Calculated properties

When thallium cobalt oxide (Tl2Co2O3) [P43212, no. 96] is calculated with PBE+U, the total magnetic moment per atom is 0.00 μB/atom.
We ran PBE+U on tin zinc iron oxide (SnZn3Fe8O16) [P-4m2, no. 115] and found that its total magnetic moment per atom is 0.00 μB/atom.
When BaFe2HfO6 [P4/mmm] (on the lattice of BaAl2HfO6) is calculated with PBEsol, the total magnetic moment per atom is 0.44 μB/atom.
Experiment gives unstrained FeB (FeB type, Pnma) a saturation moment per atom of 0.56 μB (bulk magnetic measurements). We ran PBE on beta-FeB [Pnma] (-1% biaxial strain in the (001) plane) and found that its total magnetic moment per atom is 0.58 μB/atom.
When sodium chromium cobalt oxide (NaCr4Co3O12) [Im-3, no. 204] is calculated with r2SCAN, the total magnetic moment per atom is 0.20 μB/atom.
We ran r2SCAN+rVV10 on iron telluride (FeTe) [Cmme, no. 67] (ε_biax = +2.4% in the (001) plane) and found that its total magnetic moment per atom is 0.00 μB/atom.
We ran LAK on NiAs-type CrSe [P63/mmc, no. 194] (sheared by +5.4% between the [1-100] and [0001] axes) (remark: not the ground state) and found that its total magnetic moment per atom is 2.00 μB/atom.
When C14 Mn2Zr is calculated with LDA, the total magnetic moment per atom is 0.35 μB/atom.
When molybdenum titanium telluride (MoTiTe4) [P4/mmm, no. 123] (ε_biax = +0.75% in the (001) plane) is calculated with vdW-DF-cx, the total magnetic moment per atom is 0.37 μB/atom.
We ran PBE on nickel boride (Ni5B) [I4/mmm, no. 139] and found that its total magnetic moment per atom is 0.20 μB/atom.
We ran revPBE+U on the K-Eu-Pd-Zn compound KEuPd5Zn5 [Cmm2, no. 35] (same cell size and shape as KEuPd5Cu5) and found that its total magnetic moment per atom is 0.60 μB/atom.
When Rb2MnF4 [I4/mmm] (+1.5% biaxial strain in the (001) plane) is calculated with PBEsol, the total magnetic moment per atom is 0.00 μB/atom.
We ran revTPSS on tantalum manganese boride (TaMn2B6) [P6/mmm, no. 191] (same cell size and shape as TaMo2B6) and found that its total magnetic moment per atom is 0.57 μB/atom.
Experimentally, Co5La (P6/mmm) has a saturation moment per atom of 1.21 μB. When CaCu5-type Co5La is calculated with LDA, the total magnetic moment per atom is 1.11 μB/atom.
When the Th-Fe compound ThFe2 [Fd-3m, no. 227] is calculated with r2SCAN, the total magnetic moment per atom is 1.25 μB/atom.
When the Cu-Co-Ni compound Cu2Co3Ni3 [P4mm, no. 99] is calculated with SCAN, the total magnetic moment per atom is 0.93 μB/atom.
When a sheet of MnBi2S4 (-0.5% biaxial strain in its plane) is calculated with PBEsol, the total magnetic moment per atom is 0.71 μB/atom.
When the Fe-Pd compound Fe7Pd [Cmmm, no. 65] (ε_[100] = +1%, uniaxial) is calculated with PBEsol, the total magnetic moment per atom is 2.18 μB/atom.
When the Co-Ni-Cu compound CoNi2Cu3 [Pmmm, no. 47] (ε_[010] = -3%, uniaxial) is calculated with LDA, the total magnetic moment per atom is 0.43 μB/atom.
We ran WC on zirconium cobalt antimonide (ZrCoSb) [F-43m, no. 216] (same cell size and shape as ZrCoBi) and found that its total magnetic moment per atom is 0.00 μB/atom.
When the La-Ni compound LaNi2 [Fd-3m, no. 227] (same cell size and shape as HfNi2) is calculated with PBEsol, the total magnetic moment per atom is 0.00 μB/atom.
When a 2D form of cobalt oxide (CoO2) (+3.2% in-plane uniaxial strain perpendicular to the shortest lattice vector, other dimensions fixed) is calculated with LDA (remark: doubtful: the smearing may have much effect on the result), the total magnetic moment per atom is 0.30 μB/atom.
When K3CrF6 [Fm-3m] is calculated with PBEsol, the total magnetic moment per atom is 0.30 μB/atom.
When the Ni-Cu compound NiCu3 [R-3m, no. 166] is calculated with LDA, the total magnetic moment per atom is 0.00 μB/atom.